Computed values

| Crystal | Space group | Theory | G [GPa] | Elastic modulus (E) [GPa] |
|---|---|---|---|---|
| Nd2OsSi2 | #12 | DFT-r2SCAN | 54 | 135 |
| Hf2In5 | #127 | DFT-r2SCAN | 51 | 128 |
| Ag2CdGeS4 | #7 | r²SCAN+rVV10 | 14 | 40 |
| trirutile MgTa2O6 | - | r²SCAN+rVV10 | 102 | 261 |
| Hg3Cd8HfSe12 | #1 | r²SCAN+rVV10 | 11 | 29 |
| Ga2SeO6 | #136 | r²SCAN+rVV10 | 112 | 288 |
| GaSiO3 | #1 | DFT-r2SCAN | 24 | 59 |
| La3Ni3Sn | #63 | DFT-r2SCAN | 15 | 41 |
| Ca3Pd2Zn9 | #71 | DFT-r2SCAN | 29 | 77 |
| dehydroxylated pyrophyllite (Al2Si4O11) | #2 | r²SCAN+rVV10 | 38 | 93 |
| Fe7PtN2 | #123 | DFT-r2SCAN | 41 | 115 |
| Fe7Au | Im-3m | DFT-r2SCAN | 68 | 181 |
| Cu3VTe2Se2 | #35 | DFT-r2SCAN | 22 | 56 |
| TaMoN | #129 | DFT-r2SCAN | 183 | 462 |
| Ge2Sb2S5 | #164 | DFT-r2SCAN | 12 | 31 |
| ErAuAl4Si2 | #166 | DFT-r2SCAN | 55 | 139 |
| La3CuGeSe7 | #173 | r²SCAN+rVV10 | 30 | 78 |
| Zr2GaSb3 | #115 | r²SCAN+rVV10 | 70 | 171 |
| hexagonal Laves phase FeBe2 | - | DFT-r2SCAN | 157 | 351 |
| Mn2CoAl | F-43m | DFT-r2SCAN | 93 | 215 |
| Pt2SnSb2Te | P21 | DFT-r2SCAN | 49 | 128 |
| LiSn3Te4 | Cmmm | r²SCAN+rVV10 | 21 | 54 |
| Ag2MgSnS4 | #7 | r²SCAN+rVV10 | 14 | 38 |
| Y5W2O12 | C2/m | DFT-r2SCAN | 79 | 205 |